Calculated properties

Q: What does DD-PBE0 on HSE06 geometries give for an Au interstitial in elemental silicon-I (charge 0, spin 1/2, about Td symmetry, nucleus: Si with 4 Si at 2.35 to 2.36 Å, 4.55 Å from the atom with the most spin, mean of 12 alike) (remark: this charge is never the stable one; probably depends on the cell's size; the isotropic part lacks core polarization)?
A: The isotropic ²⁹Si hyperfine coupling a is -1.47 MHz and the axial ²⁹Si hyperfine coupling b (A∥ = a + 2b) is -0.84 MHz.